Compound  Symmetry  System  Functional  E$_f$ [eV/atom]
SrGa2O4  P21  -  r2SCAN  -2.45
Tb2Sn2O7  Fd-3m  -  r2SCAN  -2.86
Pt$_{17}$BO$_{36}$  P$\bar{3}$m1  -  optB86b-vdW  -0.58
CaPbTe2  P4/mmm  -  r²SCAN+rVV10  -1.20
AlGeTe  R$\bar{3}$m  -  r²SCAN+rVV10  -0.33
Nb$_3$InO$_9$  C2/c  -  r²SCAN+rVV10  -2.55
TiNbP  Pnma  no spin  r²SCAN+rVV10  -1.12
Sn$_2$CuY$_3$  Pnma  -  r²SCAN+rVV10  -0.75